Simulation summary

When an O vacancy near the interface of SiO2 on Si(001) under 1.5% biaxial tension (at a depth of 2.7 Å in amorphous SiO$_2$ from interface 1, 2-fold coordinated by Si) is calculated with TASK (remark: one site in one model; shallow levels aren't counted), the stable charge across the gap of Si is 0.00 e.